According to r2SCAN+D3(BJ), a neutral hydrogen-site vacancy in H₃SBr [#160] (pure-element reservoirs, 35-atom supercell) has a defect formation energy of 1.27 eV.
According to r2SCAN+rVV10, a tin atom occupying a titanium lattice site (3-fold site) in titanium aluminium carbide 312 MAX phase (1 out of 24) has a density of states within about 0.4 eV of the Fermi level of 0.295 states/eV per atom.
According to GGA-PBEsol, a neutral zinc antisite on the tin site in Mg₃Zn₂Sn [#123] (pure-element reservoirs, 54-atom supercell) (remark: doubtful) has a defect formation energy of 0.53 eV.
According to PBEsol+D3(BJ), a (001)-oriented AuBiAs surface [#198] (film thickness 6.6 Å) has an ionization potential of 4.52 eV.
At the GGA-PBEsol level, a neutral Ga vacancy (site 4 of 5) in InGa5P2As4 [Pmm2] (24-atom cell) shows a mean outward shift of the defect site's first shell of neighbours of -0.242 Å and a largest shift of a host atom of 0.386 Å.
According to MACE-MPA-0 (machine-learned potential), the (100) facet of dimagnesium silicide (Mg₂Si) [#129] (film thickness 6.2 Å) has a surface energy of 0.70 J/m².
According to optPBE-vdW, Mn₃AlB₄ [#47] has a density of states within about 0.4 eV of the Fermi level of 0.498 states/eV per atom, a spin polarisation near the Fermi level of 11.09 % and a largest spin moment on one atom of 1.610 μB.
According to HISS, a (110)-oriented CaPd₂Sb surface [#62] (film thickness 7.8 Å) has a density of states within about 0.2 eV of the Fermi level of 0.472 states/eV per atom.
According to r²SCAN, a (111)-oriented Ni₆In₂C surface [#225] (film thickness 13.0 Å) has a mean distance to the nearest neighbour of 2.057 Å, a distance between the film's outermost nuclei of 11.54 Å and a shortest distance between two atoms of 1.851 Å.
According to r2SCAN+SOC, a neutral Sr vacancy (5-fold site) in Ba2Sr3In5Sn [P-6m2] (33-atom cell) has a density of states within about 0.4 eV of the Fermi level of 0.453 states/eV per atom.
At the HSE level, a (100)-oriented V₅Al₃ surface [#139] (film thickness 9.1 Å) shows a work function of 4.53 eV.
At the HSE level, a tin atom occupying a gallium lattice site in Y₄Cu₂ZnGa [#166] (1 out of 4) shows a substitution energy of -0.38 eV.
At the HSE level, SrMnTeO6 [P312] shows a computed widest gap near the Fermi level of 4.035 eV, a computed gap between filled and empty levels of 4.035 eV and a largest spin moment on one atom of 2.748 μB.
At the r2SCAN+rVV10 level, a (110)-oriented WFePt₂ surface [#123] (film thickness 3.8 Å) shows a computed band gap of 0.00 eV.
According to GGA-PBEsol, W₂Mo₅C₇ [#187] has an elastic constant C33 of 918.8 GPa, an elastic constant C44 of 288.9 GPa and a Poisson's ratio (Hill average) of 0.214.
According to r²SCAN, Rb2PdBrCl2I [Amm2] has a bulk modulus of 12 GPa.